r²SCAN gives YCu$_2$AlGe (I4mm) an electrons per atom (filled shells, Ge 4s) of 1.4, a band centre from the Fermi level (filled shells, Ge 4s) of -9.16 eV, an electrons per atom (filled shells, Ge 4p) of 3.3 and a band centre from the Fermi level (filled shells, Ge 4p) of -3.19 eV.
r²SCAN predicts that La$_6$RuIr$_2$Au (R3) has an electrons per atom (filled shells, Ir 5d) of 8.0, a band centre from the Fermi level (filled shells, Ir 5d) of -2.69 eV, an electrons per atom (filled shells, Au 5d) of 9.5 and a band centre from the Fermi level (filled shells, Au 5d) of -5.30 eV.